Compound; Case; Functional; Remark; Electronic energy of the singlet relative to the triplet [eV]
gaseous Ir(OMe)2⁻; triplet, anion of: dimethoxoiridium; PBE0-D3(BJ)//ωB97X-D3(BJ); the singlet is spin-contaminated, so the true gap is probably about twice this; 0.20